* substitutional In on an Hf site near the amorphous HfO2/amorphous InGa3Zn2O8 interface, 2.2 Å into the amorphous HfO2 from interface 2, at a site bonded to 6 O: r²SCAN (remark: one site in one model; a metastable level in HSE06; the glass itself may hold the carrier; the same calculation in HSE06 missed its lab check) (0/-1) charge transition level above the VBM of amorphous InGa3Zn2O8 0.18 eV
* substitutional N on an O site near the amorphous Al2O3/amorphous InGa3Zn2O8 interface, 5.2 Å into the amorphous Al2O3 from interface 1, at a site bonded to 4 Al: HSE06 (remark: one site in one model; includes a wider rearrangement of the stack; not converged with the cell's size; this method missed its lab check) (+5/+3) charge transition level above the VBM of amorphous InGa3Zn2O8 1.60 eV, E_CBM(a-InGa3Zn2O8) − ε(+5/+3) 1.26 eV, (+5/+3) charge transition level above the VBM of amorphous Al2O3 1.25 eV, E_CBM(a-Al2O3) − ε(+5/+3) 4.19 eV, (+3/+1) charge transition level above the VBM of amorphous InGa3Zn2O8 1.77 eV, E_CBM(a-InGa3Zn2O8) − ε(+3/+1) 1.09 eV